Computed values

r2SCAN+D3(BJ) run on Al1 Nb1 O4 (space group P2) finished: energy of formation = -2.89 eV/atom
PBEsol run on Be2 Cd5 S4 Te4 Zn1 (space group Cm) finished: energy of formation = -0.50 eV/atom